Computed values

HSE06 run on quartz-type GeO2, O monovacancy neighboring F replacing O (V_O–F_O), charge 0, spin 1/2, about C1 symmetry, nucleus: Ge with 2 O at 1.78 to 1.79 Å, 2.77 Å from the atom with the most spin (remark: this charge is never the stable one) finished: quadrupole coupling eQVzz/h of ⁷³Ge = -88.6 MHz, field-gradient asymmetry η = 0.75, net spin on the atom (in its Voronoi cell) = 0.275 electrons, net s spin on the atom (in its PAW sphere) = 0.132 electrons, net p spin on the atom (in its PAW sphere) = 0.071 electrons, net d spin on the atom (in its PAW sphere) = 0.005 electrons